Calculated properties

thermal ALD of Ru on Ru(0001) from Ru(hfac)2(CO)2, then SiH4, doses: 10 Pa for 2 s then 100 Pa for 10 s, with 5 s purges, hfac: hexafluoroacetylacetonate / a mean-field microkinetic model on optB88-vdW//rev-vdW-DF2 (worse than guessing on published processes) (remark: this model missed its lab check; the model has no sink for the precursor's carbon, so any that stays limits growth; no growth of Ru, with solid SiC favoured; that may be false, as this functional puts deposition too far uphill) / net Ru growth per cycle at 400 °C: 0.00 atoms/nm²